Computed values

Compound  Symmetry  System  Theory  Remark  Total spin moment per cell [μ_B]  Largest local spin magnetic moment μ_spin [μ_B]
Na2AuCoO4  Amm2  N incorporated on the O sublattice (5-fold site), site fraction 1/16  DFT-PBEsol  not the ground state  9  1.675
BaPbF6  R-3m  neutral H in an interstitial position, cell size N_atoms = 24  DFT-PBEsol  -  1  0.190